Calculated properties

* Pb6SSeTe4 (space group Cm): SCAN+rVV10 hole mass (harmonic mean over directions) 0.177 m_e
* LuF3 (space group P6_3/mmc): r2SCAN (remark: doubtful: two programs disagree under PBEsol) hole mass (harmonic mean over directions) 2.414 m_e